Si vacancy with added 4 H near the interface of pseudomorphic Si0.5Ge0.5 on Si(001), 3.4 Å into the Si from interface 1; DFT (r2SCAN) (remark: one site in one model; not checked against measurements); Eb relative to 4 free H atoms (positive if bound), at fixed charge q = 0 12.19 eV; binding energy relative to 4 free H atoms (positive if bound), Fermi level at the VBM of Si₀.₅Ge₀.₅ 12.19 eV; Eb(4 H), free-atom reference, positive if bound, EF = E_VBM + Eg/2 of Si₀.₅Ge₀.₅ 11.95 eV; binding energy of 4 H atoms with respect to free atoms, positive for bound, Fermi level at the Si₀.₅Ge₀.₅ conduction-band edge 11.53 eV